Computed values

compound; system; method; mean bond distance of Ga to its bonded neighbours [Å]
ZrO₂ (polar orthorhombic Pca2₁) doped with Ga on 6.25% of the cation sublattice and charge-balanced by vacancies on 1.56% of O sites; (001) film at -1% biaxial strain, one quasi-random Zr30Ga2O63 cell; r2SCAN+rVV10; 1.963